Calculated properties

We ran hybrid DFT (HSE06) on PtTeO4 in I-4 and found that its theoretical band gap Eg is 1.6 eV.